crystal; theory; remark; result
film of Ta2N(10-10) on Sb2S3(100); r²SCAN+rVV10; this method failed a lab check: work of separation; work of separation 2.47 J/m²
P63/mmc La(0001) on Pmmn RuB2(110); r²SCAN+rVV10; -; "work of separation 3.34 J/m²; shortest distance across 2.64 Å; contact potential -1.95 eV"